First-principles data

When Fe2SiO3Se (P-1) is calculated with r2SCAN+rVV10, the density is 4.31 g/cm³, the energy above competing phases is 82 meV/atom and the cohesive energy is 5.46 eV/atom. We ran r2SCAN meta-GGA on HoMnFeGeC (C2/m) and found that its volume is 14 Å³/atom. When ScGa3N4 (P3m1) is calculated with r2SCAN meta-GGA, the density is 5.55 g/cm³, the energy above competing phases is 111 meV/atom and the cohesive energy is 4.89 eV/atom. When intermetallic Ni5Pt7 (P4/mmm) (double counting: fixed, bands: r2scan, kelvin: 600) is calculated with r2SCAN+DMFT at 600 K with a fixed double counting, the magnetic ions' share of the states at the poorer edge of the gap by DMFT, taken as 0 if there is no gap or a wide band sets it is 0.00 %. We ran r2SCAN meta-GGA on the copper molybdenum oxide Cu2MoO3 (C2/m) and found that its density is 6.47 g/cm³, its energy above competing phases is 242 meV/atom, its cohesive energy is 4.80 eV/atom and its states at Fermi level is 0.11 per eV per atom. We ran r2SCAN+rVV10 on NaReSiO6 (P2/c) and found that its theoretical band gap is 4.0 eV. When the yttrium gold ruthenium oxide YAuRu2O6 (P21/c) is calculated with r2SCAN meta-GGA, the volume is 12 Å³/atom. We ran r2SCAN meta-GGA on SrSnNbN3 (P4/nmm) and found that its net magnetic moment is 0.0 μB/atom. We ran r2SCAN+rVV10 on the gold bismuth sulfide Au4Bi2S (I4/mmm) and found that its density is 12.93 g/cm³, its energy above competing phases is 252 meV/atom, its cohesive energy is 3.20 eV/atom and its states at Fermi level is 0.30 per eV per atom. We ran r2SCAN+rVV10 on CuMnVSe4 (P4122) and found that its largest atomic moment is 3.53 μB, its magnetisation is 0.42 T, its size of the spin polarisation at Fermi level is 95 % and its lead of parallel spins over the best other order is 35 meV per magnetic atom. We ran r2SCAN meta-GGA on the zirconium boride ZrB8 (I4/mmm) and found that its density is 3.33 g/cm³, its energy above competing phases is 299 meV/atom, its cohesive energy is 6.19 eV/atom and its states at Fermi level is 0.19 per eV per atom. We ran r2SCAN meta-GGA on Lu2RuO5 (C2/c) and found that its volume is 12 Å³/atom. We ran r2SCAN meta-GGA on the (001) surface of Ni2GaAs (Pmn21) (no spin) and found that its surface energy is 1.4 J/m2. When the lithium beryllium arsenide LiBeAs (P4/nmm) is calculated with r2SCAN meta-GGA, the bulk modulus is 57 GPa. When Fe3Sb2 (C2/m) is calculated with r2SCAN+rVV10 (remark: the magnetic order is undecided), the net magnetic moment is 1.6 μB/atom. When AlN (P3m1) is calculated with r2SCAN meta-GGA, the theoretical band gap is 4.5 eV. As measured, AlN (phase not stated) has a band gap of 6.2 eV (298 K, second group's measurement, ±0.1 eV, optical absorption). When Nb5CuB3 (Pmmn) is calculated with r2SCAN meta-GGA, the density is 7.98 g/cm³, the energy above competing phases is 52 meV/atom, the cohesive energy is 6.61 eV/atom and the states at Fermi level is 0.46 per eV per atom. When the silver copper fluoride AgCuF3 (P-1) is calculated with r2SCAN+U, the theoretical band gap is 2.1 eV. We ran r2SCAN meta-GGA on the lithium strontium iron nitride LiSr2FeN2 (P42/mnm) and found that its theoretical band gap is 0.6 eV. When ZnHfMoO6 (P-1) is calculated with r2SCAN meta-GGA, the energy above competing phases is 34 meV/atom and the cohesive energy is 5.95 eV/atom. When the zirconium molybdenum nitride ZrMo2N4 (Pca21) (spin polarization neglected) is calculated with r2SCAN meta-GGA, the density is 7.06 g/cm³ and the cohesive energy is 6.22 eV/atom. We ran r2SCAN meta-GGA on intermetallic Ti2NbSn (P42/mmc) (remark: the magnetic order is undecided) and found that its largest atomic moment is 0.61 μB, its magnetisation is 0.28 T, its size of the spin polarisation at Fermi level is 21 % and its lead of parallel spins over the best other order is 0.0 meV per magnetic atom. When Cu2ZnSnO4 (C2/c) is calculated with r2SCAN+rVV10, the net magnetic moment is 0.0 μB/atom. When the titanium chromium tin germanide Ti4Cr2Sn2Ge3 (Ibam) is calculated with r2SCAN meta-GGA, the bulk modulus is 109 GPa. When Co2Rh3 (P-3m1) is calculated with r2SCAN meta-GGA, the volume is 13 Å³/atom. When Nb7Ge3 (P63mc) is calculated with r2SCAN meta-GGA, the net magnetic moment is 0.0 μB/atom. When strontium fluorotitanate (R-3) is calculated with HSE06 hybrid DFT, the theoretical least direct gap is 7.30 eV. We ran DFT (PBEsol) on intermetallic PdBe2 (Fd-3m) and found that its net magnetic moment is 0.0 μB/atom. We ran r2SCAN meta-GGA on the (10-11) surface of Zn3AuInO5 (P3m1) (remark: may be polar) and found that its surface energy is 1.1 J/m2. When Ru2CuSn (Pbcm) is calculated with r2SCAN meta-GGA, the net magnetic moment is 0.0 μB/atom. We ran diffusion Monte Carlo on cohesion (with LDA's fixed nodes, against r2SCAN+rVV10) on C2SO4F4 (P21/c) and found that its correction by diffusion Monte Carlo to the cohesive energy is -0.13 eV per atom. When MgHBO2 (C2) is calculated with r2SCAN+rVV10, the density is 1.52 g/cm³, the energy above competing phases is 118 meV/atom and the cohesive energy is 5.29 eV/atom.